{"compound": "ordered Mg₀.₅Zn₀.₅Se", "space_group": "P-4m2", "system": "substitutional copper on the zinc site, ordered phase of the alloy", "method": "r2SCAN+rVV10", "Bader charge of the Cu atom (defect charge +1) [e]": 0.61, "Bader charge of the Cu atom (defect charge 0) [e]": 0.59, "Bader charge of the Cu atom (defect charge -1) [e]": 0.41}